Computed values

KNaO in P4/nmm, ion: Na, by: vacancy, directions: 1 | r2SCAN (on a learned potential's structures, which DFT didn't relax again where its forces were small, with any size correction from that potential's own relaxations) | Na migration energy E_m (vacancy mechanism): 0.41 eV
thenardite (Na2SO4) in Fddd, ion: Na, by: vacancy, directions: 1 | r2SCAN (on a learned potential's structures, which DFT didn't relax again where its forces were small, with any size correction from that potential's own relaxations) | Na migration energy E_m (vacancy mechanism): 0.10 eV